Q: What does r2SCAN give for cubic antiperovskite Mg3SbN (at 600 K)?
A: The wavenumber below which modes carry 50% of the heat in a polycrystal with 100 nm grains is 108 cm^-1 and the wavenumber below which modes carry 90% of the heat in a polycrystal with 100 nm grains is 301 cm^-1.

Q: What does r2SCAN+rVV10 give for PtGeS4 [C2/m] (at 300 K)?
A: The wavenumber below which modes carry 50% of the heat in a polycrystal with 100 nm grains is 86 cm^-1 and the wavenumber below which modes carry 90% of the heat in a polycrystal with 100 nm grains is 165 cm^-1.

Q: What does r2SCAN give for CuGaRhO4 [P4122] (at 300 K)?
A: The wavenumber below which modes carry 50% of the heat in a polycrystal with 100 nm grains is 69 cm^-1 and the wavenumber below which modes carry 90% of the heat in a polycrystal with 100 nm grains is 189 cm^-1.

Task: estimate the r2SCAN result for Na2Ca3Si3O10 [C2/c] (at 300 K).
Answer: wavenumber below which modes carry 50% of the heat in a polycrystal with 100 nm grains 81 cm^-1 and wavenumber below which modes carry 90% of the heat in a polycrystal with 100 nm grains 218 cm^-1